Computed values

FeGa<sub>2</sub>N<sub>3</sub> (Cmc2<sub>1</sub>)
functional: HSE06, on the structure from r²SCAN, of the electrons alone, at long wavelengths
refractive index: 2.509
birefringence: 0.102

La2Gd2Cu2TiO10 (P21/c)
functional: HSE06, on the structure from r²SCAN+U, of the electrons alone, at long wavelengths
refractive index: 2.210
birefringence: 0.147

NaSmRhTaO6 (P21/m)
functional: r²SCAN, of the electrons alone, at long wavelengths
refractive index: 2.532
birefringence: 0.089

Nb8SiO22 (C2)
functional: r²SCANh, of the electrons alone, at long wavelengths
refractive index: 2.127
birefringence: 0.069

Cs<sub>4</sub>MgCd<sub>2</sub>BeAu<sub>4</sub>Te<sub>8</sub> (C222)
functional: r²SCANh, of the electrons alone, at long wavelengths
refractive index: 2.296
birefringence: 0.340

Rb<sub>3</sub>ReO<sub>5</sub> (P-1)
functional: r²SCAN0, of the electrons alone, at long wavelengths
refractive index: 1.585
birefringence: 0.051

MgSn6Ge7Te14 (R3)
functional: r²SCAN, of the electrons alone, at long wavelengths
refractive index: 6.268
birefringence: 0.251

WMn<sub>2</sub>P<sub>12</sub> (C2/c)
functional: r²SCAN, of the electrons alone, at long wavelengths
refractive index: 4.447
birefringence: 0.116

ZnMo3Se4 (P1)
functional: r²SCANh, of the electrons alone, at long wavelengths
refractive index: 3.513
birefringence: 0.242

aluminum perrhenate (Ia-3)
functional: r²SCANh, of the electrons alone, at long wavelengths
refractive index: 1.541
birefringence: 0.000

ordered Sn<sub>0.75</sub>Ge<sub>0.25</sub>S (R3)
functional: r²SCANh, of the electrons alone, at long wavelengths
refractive index: 3.035
birefringence: 0.023

MnTi<sub>2</sub>O<sub>5</sub> (Cmcm)
functional: HSE06, on the structure from r²SCAN+U, of the electrons alone, at long wavelengths
refractive index: 2.188
birefringence: 0.114

ordered W<sub>1.5</sub>Mo<sub>1.5</sub>S<sub>10</sub> (Pm)
functional: r²SCAN, of the electrons alone, at long wavelengths
refractive index: 2.855
birefringence: 1.268

La<sub>2</sub>O<sub>2</sub>(O<sub>2</sub>) (Immm)
functional: r²SCAN, of the electrons alone, at long wavelengths
refractive index: 1.944
birefringence: 0.097

ordered ScTa<sub>0.25</sub>Nb<sub>0.75</sub>O<sub>4</sub> (Pmm2)
functional: PBEsol, of the electrons alone, at long wavelengths
refractive index: 2.375
birefringence: 0.079

gadolinium tungstate (P2<sub>1</sub>3)
functional: HSE06, of the electrons alone, at long wavelengths
refractive index: 1.572
birefringence: 0.000

ordered CuBTe<sub>0.25</sub>Se<sub>1.75</sub> (P1)
functional: HSE06, of the electrons alone, at long wavelengths
refractive index: 2.794
birefringence: 0.081

Lu<sub>6</sub>HfO<sub>11</sub> (Cmc2<sub>1</sub>)
functional: PBE0, of the electrons alone, at long wavelengths
refractive index: 1.824
birefringence: 0.044

kyanite (Al<sub>2</sub>SiO<sub>5</sub>) (P-1)
functional: PBE0, of the electrons alone, at long wavelengths
refractive index: 1.699
birefringence: 0.015
observed: refractive index 1.722 (kyanite, triclinic, at 589 nm, single value for biaxial crystal), size of the birefringence 0.016 (kyanite, single crystal, at 589 nm, maximum birefringence)

V2O5 (I4/mmm)
functional: r²SCAN, of the electrons alone, at long wavelengths
refractive index: 2.896
birefringence: 0.435
observed: V2O5 (Pmmn): refractive index 2.42

Na10Cu5Ti4SnO20 (C2/m)
functional: HSE06, on the structure from r²SCAN+U, of the electrons alone, at long wavelengths
refractive index: 1.985
birefringence: 0.422

Cs<sub>2</sub>HfGe<sub>3</sub>O<sub>9</sub> (P2<sub>1</sub>2<sub>1</sub>2<sub>1</sub>)
functional: r²SCANh, of the electrons alone, at long wavelengths
refractive index: 1.643
birefringence: 0.003

NaBa<sub>7</sub>Fe<sub>2</sub>Ti<sub>3</sub>Nb<sub>3</sub>O<sub>24</sub> (R3m)
functional: PBEsol+U, of the electrons alone, at long wavelengths
refractive index: 2.493
birefringence: 0.000

Ca<sub>7</sub>Si<sub>16</sub>O<sub>39</sub> (R3)
functional: r²SCAN, of the electrons alone, at long wavelengths
refractive index: 1.505
birefringence: 0.050